1. amorphous ternary oxide containing gallium and zinc in a mole ratio of 2 to 1, Ga atom (bonded to 4 O; 2.60 Å from the defect) at an O vacancy holding one H (charge -1; as H on metal; the missing O was bonded to 3 Ga; nearest metals Ga at 1.5 Å, Ga at 1.7 Å, Ga at 2.1 Å, Zn at 3.6 Å and Ga at 3.6 Å): HSE06 on r²SCAN geometries (remark: such values missed their lab check; a learned potential made the glass; metals trap two of the electrons) ⁷¹Ga quadrupole coupling C_Q (eQV_zz/h) 14.9 MHz
2. amorphous ternary oxide containing indium and gallium in a mole ratio of 1 to 2, Ga atom (bonded to 4 O; 3.63 Å from the defect) at an O vacancy (charge 0; the missing O was bonded to 1 In and 2 Ga; nearest metals In at 1.7 Å, Ga at 1.8 Å, Ga at 2.8 Å, Ga at 3.1 Å and In at 3.3 Å): LAK on r²SCAN geometries (remark: such values missed their lab check; a learned potential made the glass; includes a lasting rearrangement of the glass) ⁷¹Ga quadrupole coupling C_Q (eQV_zz/h) 18.3 MHz
3. amorphous-phase Ga2O3, Ga atom (bonded to 4 O; 3.20 Å from the defect) at an O vacancy holding one H (charge -1; as H on metal; the missing O was bonded to 3 Ga; nearest metals Ga at 1.4 Å, Ga at 1.7 Å, Ga at 2.1 Å, Ga at 3.1 Å and Ga at 3.5 Å): HSE06 on r²SCAN geometries (remark: such values missed their lab check; a learned potential made the glass; metals trap two of the electrons) ⁷¹Ga quadrupole coupling C_Q (eQV_zz/h) -19.9 MHz
4. In-Ga-Zn oxide (amorphous, 2:1:3 metal atomic ratio), Ga atom (bonded to 5 O; 3.29 Å from the defect) at two interstitial H from a split H2 (charge 0; as one H on metal and a hydroxyl; the metals nearest to either H are Zn at 1.7 Å, Zn at 1.8 Å, Zn at 2.2 Å, In at 2.6 Å and In at 2.8 Å): HSE06 on r²SCAN geometries (remark: such values missed their lab check; a learned potential made the glass) ⁷¹Ga quadrupole coupling C_Q (eQV_zz/h) -10.2 MHz
5. amorphous In-Ga-Zn oxide (In:Ga:Zn = 1:4:1), Ga atom (bonded to 5 O; 3.43 Å from the defect) at an O vacancy holding one H (charge +1; as H on metal; the missing O was bonded to 1 In and 3 Ga; nearest metals Ga at 1.9 Å, Ga at 2.1 Å, Ga at 2.5 Å, In at 2.5 Å and Ga at 3.2 Å): HSE06 on r²SCAN geometries (remark: such values missed their lab check; a learned potential made the glass; the sign means little, as η is near 1) ⁷¹Ga quadrupole coupling C_Q (eQV_zz/h) 12.5 MHz
6. amorphous ternary oxide containing indium and gallium in a mole ratio of 2 to 1, Ga atom (bonded to 5 O at 1.87 to 2.04 Å), no defects, quench #4: HSE06 on r²SCAN geometries (remark: such values missed their lab check; a learned potential made the glass) ⁷¹Ga quadrupole coupling C_Q (eQV_zz/h) 15.1 MHz
7. a-InGaZnO4 (cooling rate 3 K/ps), Ga atom (bonded to 4 O; 3.06 Å from the defect) at an O vacancy with one H 3.4 Å away (charge -1; as H on metal; the missing O was bonded to 2 Ga and 2 Zn; the metals nearest to the vacant site are Zn at 1.3 Å, Zn at 1.6 Å, Ga at 2.3 Å, In at 2.8 Å and Ga at 3.2 Å): LAK on r²SCAN geometries (remark: such values missed their lab check; a learned potential made the glass; it may ionize in a larger cell; metals trap two of the electrons, and in HSE06 such forms are almost never as stable as charge +1; the sign means little, as η is near 1) ⁷¹Ga quadrupole coupling C_Q (eQV_zz/h) -6.5 MHz
8. amorphous ternary oxide containing gallium and zinc in a mole ratio of 1 to 1, Ga atom (bonded to 4 O; 3.85 Å from the defect) (the lower in coupling of 2 such) at an O vacancy holding two H (charge +2; as one H on metal and a hydroxyl; the missing O was bonded to 2 Ga and 1 Zn; nearest metals Zn at 1.7 Å, Ga at 1.8 Å, Ga at 3.0 Å, Ga at 3.1 Å and Ga at 3.6 Å): LAK on r²SCAN geometries (remark: such values missed their lab check; a learned potential made the glass; includes a lasting rearrangement of the glass; the sign means little, as η is near 1) ⁷¹Ga quadrupole coupling C_Q (eQV_zz/h) 8.3 MHz